{"formula": "OsBe2", "sg": "Pnma", "xc": "DFT (r2SCAN)", "calculated band gap Eg [eV]": 0.0, "experimental value": "OsBe2 (P63/mmc): band gap 0 eV (a metal, no gap)"}
{"formula": "tetragonal Eu3W2N7", "sg": "I4/mmm", "xc": "DFT-PBE", "enthalpy of formation [eV per atom]": -0.8}
{"formula": "orthorhombic Rb2Co2O5", "sg": "Fdd2", "xc": "r2SCAN+U", "maximum on-site magnetic moment [Bohr magnetons]": 2.79, "μ0M [T]": 0.00, "energy by which FM order is favored over the best competing order [meV per magnetic atom]": -359}
{"formula": "TaNS", "sg": "P4/nmm", "xc": "DFT (r2SCAN)", "enthalpy of formation [eV per atom]": -1.0}
{"formula": "tetragonal Sr6Ni2O9", "sg": "I4/m", "xc": "r2SCAN+U", "calculated band gap Eg [eV]": 1.9}
{"formula": "Ba2NdBiO6", "sg": "Fm-3m", "xc": "DFT-PBE", "mass per unit volume [g/cm3]": 6.94}
{"formula": "monoclinic YAsOSe2", "sg": "P2/c", "xc": "DD-r2SCANH with spin-orbit coupling", "calculated band gap Eg [eV]": 1.1}
{"formula": "BaSr(CO3)2", "sg": "R-3c", "xc": "DFT (r2SCAN)", "net magnetic moment μ [Bohr magnetons per atom]": 0.0}
{"formula": "orthorhombic LaNiO3", "sg": "Pnma", "xc": "DFT (r2SCAN)", "mass per unit volume [g/cm3]": 7.23, "decomposition energy ΔEd (compound minus competing phases) [meV/atom]": -73, "cohesive energy of the solid [eV per atom]": 5.91, "D(EF) [per eV per atom]": 0.11, "experimental value": "LaNiO3 (perovskite, R-3c): density 7.212 g/cm³ (from unit-cell volume)"}
{"formula": "monoclinic La4N2Se3", "sg": "C2/c", "xc": "DFT (r2SCAN)", "mass per unit volume [g/cm3]": 5.92, "decomposition energy ΔEd (compound minus competing phases) [meV/atom]": -70, "cohesive energy of the solid [eV per atom]": 5.79}
{"formula": "Tl2ZrF6", "sg": "Fm-3m", "xc": "r2SCAN+rVV10", "G [GPa]": 6, "E [GPa]": 16}
{"formula": "monoclinic Si4O7(OH)2", "sg": "P21", "xc": "r2SCAN+rVV10", "enthalpy of formation [eV per atom]": -2.6}
{"formula": "tetragonal KLuSe2", "sg": "I41/amd", "case": "NM calculation", "xc": "DFT (r2SCAN)", "calculated band gap Eg [eV]": 2.2}
{"formula": "Rb2BaHfSi2O8", "sg": "P-3m1", "xc": "hybrid DFT (HSE06)", "volume per atom [A^3/atom]": 15}
{"formula": "tetragonal Ni9Ga", "sg": "P4/m", "xc": "DFT-PBE", "G [GPa]": 83, "E [GPa]": 216}
{"formula": "Ca2MnTiO6", "sg": "P21/c", "xc": "r2SCAN+U", "incompressibility [GPa]": 194}